Simulation summary

At the DFT-r2SCAN level, an O atom (bonded to 3 Ga; 3.97 Å from the defect) at an O vacancy (charge +2; the missing O was bonded to 3 Ga; nearest metals Ga at 2.0 Å, Ga at 2.2 Å, Ga at 2.3 Å, Ga at 3.2 Å and Ga at 3.9 Å) in amorphous In-Ga oxide (In:Ga = 1:5) (remark: not checked against measurements; a learned potential made the glass; without the cell's charged background, about 0.2 eV higher per unit of positive charge; with the core hole its sign may differ) shows an initial-state O 1s core-level binding energy shift relative to the O average in the defect-free film of 0.51 eV and a change in the atom's initial-state O 1s binding energy on introducing the defect of 0.45 eV. At the DFT-r2SCAN level, an O atom (bonded to 1 In and 2 Ga; 2.67 Å from the defect) at interstitial H (charge +1; as a hydroxyl; nearest metals Ga at 2.5 Å, Ga at 2.6 Å, In at 2.9 Å, In at 3.3 Å and Zn at 3.5 Å) in In-Ga-Zn oxide (amorphous, 1:3:2 metal atomic ratio) (remark: not checked against measurements; a learned potential made the glass; without the cell's charged background, about 0.2 eV higher per unit of positive charge; with the core hole its sign may differ) shows an initial-state O 1s core-level binding energy shift relative to the O average in the defect-free film of -0.04 eV and a change in the atom's initial-state O 1s binding energy on introducing the defect of 0.12 eV. According to DFT-r2SCAN, an O atom (bonded to 1 In, 1 Ga and 2 Zn; 2.50 Å from the defect) at an O vacancy holding one H (charge +1; as H on metal; the missing O was bonded to 3 In and 1 Zn; nearest metals Zn at 2.1 Å, In at 2.1 Å, In at 2.6 Å, In at 2.8 Å and Ga at 3.0 Å) in amorphous form of InGaZnO$_{4}$ (remark: not checked against measurements; a learned potential made the glass; the structure isn't a minimum in HSE06; without the cell's charged background, about 0.2 eV higher per unit of positive charge; with the core hole its sign may differ) has an initial-state O 1s core-level binding energy shift relative to the O average in the defect-free film of 0.12 eV and a change in the atom's initial-state O 1s binding energy on introducing the defect of 0.03 eV. At the DFT-r2SCAN level, an O atom (bonded to 4 In; to 3 In without the defect; 2.40 Å from the defect) at an O vacancy holding one H (charge -1; as H on metal; the missing O was bonded to 4 In; nearest metals In at 1.8 Å, In at 2.0 Å, In at 2.6 Å, In at 2.8 Å and In at 3.4 Å) in amorphous In-Ga-Zn oxide (In:Ga:Zn = 4:1:1) (remark: not checked against measurements; a learned potential made the glass; it may ionize in a larger cell; metals trap two of the electrons, and in HSE06 such forms are almost never as stable as charge +1; without the cell's charged background, about 0.2 eV higher per unit of positive charge; with the core hole its sign may differ) shows an initial-state O 1s core-level binding energy shift relative to the O average in the defect-free film of 0.09 eV and a change in the atom's initial-state O 1s binding energy on introducing the defect of 0.01 eV. At the DFT-r2SCAN level, an O atom (of a hydroxyl; neighbours Ga at 1.89 Å (which has 4 O), In at 2.31 Å (6 O); H at 1.003 Å; 1.0 Å from the defect) at interstitial H (charge -1; as a hydroxyl; nearest metals Ga at 2.3 Å, In at 2.5 Å, Ga at 2.6 Å, In at 2.8 Å and Ga at 2.9 Å) in amorphous In-Ga-Zn oxide (In:Ga:Zn = 1:2:1) (remark: not checked against measurements; a learned potential made the glass; it may ionize in a larger cell; metals trap two of the electrons, and in HSE06 such forms are almost never as stable as charge +1; includes a lasting rearrangement of the glass; without the cell's charged background, about 0.2 eV higher per unit of positive charge; with the core hole its sign may differ) shows an initial-state O 1s core-level binding energy shift relative to the O average in the defect-free film of 0.70 eV and a change in the atom's initial-state O 1s binding energy on introducing the defect of 0.31 eV. At the DFT-r2SCAN level, an O atom (bonded to 1 Ga and 3 Zn; 3.85 Å from the defect) at interstitial H (charge -1; as a hydroxyl; nearest metals Zn at 2.5 Å, Zn at 2.5 Å, Zn at 2.6 Å, Zn at 2.6 Å and Zn at 3.1 Å) in amorphous Ga-Zn oxide (Ga:Zn = 1:5) (remark: not checked against measurements; a learned potential made the glass; metals trap two of the electrons, and in HSE06 such forms are almost never as stable as charge +1; includes a lasting rearrangement of the glass; without the cell's charged background, about 0.2 eV higher per unit of positive charge; with the core hole its sign may differ) shows an initial-state O 1s core-level binding energy shift relative to the O average in the defect-free film of 0.39 eV and a change in the atom's initial-state O 1s binding energy on introducing the defect of -0.15 eV. At the DFT-r2SCAN level, an O atom (bonded to 1 In, 1 Ga and 1 Zn; 3.44 Å from the defect) at interstitial H (charge +1; as a hydroxyl; nearest metals Ga at 2.4 Å, Ga at 2.6 Å, In at 2.8 Å, Zn at 3.1 Å and In at 3.3 Å) in In-Ga-Zn oxide (amorphous, 1:1:2 metal atomic ratio) (remark: not checked against measurements; a learned potential made the glass; without the cell's charged background, about 0.2 eV higher per unit of positive charge; with the core hole its sign may differ) shows an initial-state O 1s core-level binding energy shift relative to the O average in the defect-free film of -0.11 eV and a change in the atom's initial-state O 1s binding energy on introducing the defect of 0.06 eV. According to DFT-r2SCAN, an O atom (bonded to 1 Ga and 2 Zn; 3.90 Å from the defect) at an O vacancy (charge 0; the missing O was bonded to 2 Ga and 1 Zn; nearest metals Ga at 1.6 Å, Ga at 1.6 Å, Zn at 2.9 Å, Zn at 3.4 Å and Zn at 3.4 Å) in amorphous gallium-zinc oxide (1:2 Ga:Zn) (remark: not checked against measurements; a learned potential made the glass; includes a lasting rearrangement of the glass; with the core hole its sign may differ) has an initial-state O 1s core-level binding energy shift relative to the O average in the defect-free film of -0.06 eV and a change in the atom's initial-state O 1s binding energy on introducing the defect of -0.06 eV. At the DFT-r2SCAN level, an O atom (bonded to 1 In and 3 Zn; 3.41 Å from the defect) at interstitial H (charge -1; as a hydroxyl; nearest metals Zn at 2.3 Å, Zn at 2.4 Å, Zn at 2.4 Å, Zn at 2.5 Å and In at 2.8 Å) in amorphous indium-zinc oxide (1:5 In:Zn) (remark: not checked against measurements; a learned potential made the glass; it may ionize in a larger cell; metals trap two of the electrons, and in HSE06 such forms are almost never as stable as charge +1; without the cell's charged background, about 0.2 eV higher per unit of positive charge; with the core hole its sign may differ) shows an initial-state O 1s core-level binding energy shift relative to the O average in the defect-free film of 0.51 eV and a change in the atom's initial-state O 1s binding energy on introducing the defect of -0.04 eV. At the DFT-r2SCAN level, an O atom (bonded to 3 Ga and 1 Zn; 3.84 Å from the defect) at an O vacancy (charge +2; the missing O was bonded to 1 In and 2 Ga; nearest metals Ga at 2.1 Å, Ga at 2.3 Å, Ga at 2.5 Å, In at 2.9 Å and Ga at 2.9 Å) in amorphous In-Ga-Zn oxide (In:Ga:Zn = 1:4:1) (remark: not checked against measurements; a learned potential made the glass; without the cell's charged background, about 0.2 eV higher per unit of positive charge; with the core hole its sign may differ) shows an initial-state O 1s core-level binding energy shift relative to the O average in the defect-free film of 0.91 eV and a change in the atom's initial-state O 1s binding energy on introducing the defect of 0.55 eV. At the DFT-r2SCAN level, an O atom (bonded to 1 In and 2 Ga; 3.96 Å from the defect) at an O vacancy holding one H (charge -1; as H on metal; the missing O was bonded to 2 In and 1 Ga; nearest metals Ga at 1.5 Å, In at 2.0 Å, In at 2.4 Å, Ga at 3.0 Å and Ga at 3.4 Å) in amorphous indium-gallium oxide (1:2 In:Ga) (remark: not checked against measurements; a learned potential made the glass; metals trap two of the electrons, and in HSE06 such forms are almost never as stable as charge +1; without the cell's charged background, about 0.2 eV higher per unit of positive charge; with the core hole its sign may differ) shows an initial-state O 1s core-level binding energy shift relative to the O average in the defect-free film of -0.10 eV and a change in the atom's initial-state O 1s binding energy on introducing the defect of -0.01 eV. At the DFT-r2SCAN level, an O atom (bonded to 1 In, 1 Ga and 1 Zn; 2.98 Å from the defect) at an O vacancy holding one H (charge +1; as H on metal; the missing O was bonded to 1 In, 1 Ga and 1 Zn; nearest metals Ga at 1.9 Å, Zn at 2.3 Å, In at 2.6 Å, Zn at 3.0 Å and In at 3.5 Å) in In-Ga-Zn oxide (amorphous, 4:2:3 metal atomic ratio) (remark: not checked against measurements; a learned potential made the glass; without the cell's charged background, about 0.2 eV higher per unit of positive charge; with the core hole its sign may differ) shows an initial-state O 1s core-level binding energy shift relative to the O average in the defect-free film of -0.27 eV and a change in the atom's initial-state O 1s binding energy on introducing the defect of 0.19 eV.